First-principles data

We ran PBE on the (010) surface of Na2MnCl4 in #55 (slab thickness = 12.0 Å) and found that its highest spin magnetic moment among all atomic sites is 4.462 μ_B.
When the (010) surface of HfTiSi2 in #26 (slab thickness = 5.1 Å) is calculated with PBE, the surface energy per unit area is 2.31 J/m^2.
We ran LDA on a neutral tin vacancy in Mg2TiSnO6 in #146 (pure-element reservoirs, 40-atom supercell) (remark: doubtful: it includes the strain energy of another functional's geometry) and found that its formation energy E_f is 10.56 eV.
We ran PBE on Mn3CuAu2Sn2 in #38 and found that its volume is 16.9 Å3/atom.
We ran rev-vdW-DF2 on In2TeSe in P63mc and found that its volume is 33.2 Å3/atom.
We ran PBEsol on the (11-20) surface of MgCdZn3S5 in #160 (slab thickness = 7.8 Å) and found that its surface energy per unit area is 0.45 J/m^2.
We ran LDA on a sheet of PbGeCTe in P3m1 (1 layer) and found that its theoretical band gap is 0.00 eV.
When MgAg2Al in #225 is calculated with PET-OMAD-S (machine-learned potential), the volume is 16.6 Å3/atom.
When the (110) surface of BeZnO2 in #122 (slab thickness = 4.6 Å) is calculated with MACE-MPA-0 (machine-learned potential), the surface energy per unit area is 1.19 J/m^2.
We ran PET-MAD-S 1.6 (machine-learned potential) on the (100) surface of WMo in #65 (slab thickness = 4.7 Å) and found that its surface energy per unit area is 3.99 J/m^2.
When a (10-10) film of Sc2Pb (about 9 Å thick, with yttrium in place of the outermost scandium) is calculated with WC, the theoretical band gap is 0.00 eV.
When a (111) film of Rh (rhodium) (about 11 Å thick, with gold in place of the outermost rhodium) is calculated with LDA, the E_vac − E_F is 5.57 eV.